Task: estimate the SevenNet-0 (machine-learned potential) result for SrCaCu2F8 (No. 97).
Answer: lowest zone-center optical phonon frequency (negative if imaginary) 87.08 cm⁻¹

Q: What does PBEsol give for Mg5Zr4 (No. 139)?
A: The lowest zone-center optical phonon frequency (negative if imaginary) is 109.3 cm⁻¹.